[ωB97M-V//ωB97X-D3(BJ)] gas-phase dissociative ionization e⁻ + Ir(iPr-amd) → Ir + iPr-amd⁺ (rearranged) + 2 e⁻, iPr-amd: N,N'-diisopropylacetamidinato (remark: not checked against measurements; includes a large, rough spin-orbit shift): thermodynamic energy threshold E_thr at 0 K = 8.60 eV
[B2GP-PLYP-D3(BJ)//ωB97X-D3(BJ)] gas-phase reaction e + PN → N⁺ + P + 2e, parent molecule: phosphorus mononitride (remark: not checked against measurements): thermodynamic energy threshold E_thr at 0 K = 20.64 eV
[PBE0-D3(BJ)//ωB97X-D3(BJ)] the gas-phase dissociative electron attachment e⁻ + SnHI3 → SnHI2⁻ + I (remark: not checked against measurements): thermodynamic energy threshold E_thr at 0 K = -0.78 eV
[ωB97M-V//ωB97X-D3(BJ)] gas-phase dissociative ionization e⁻ + LaCl2(NHMe) → LaCl(NHMe)⁺ + Cl + 2 e⁻ (remark: not checked against measurements): thermodynamic energy threshold E_thr at 0 K = 10.69 eV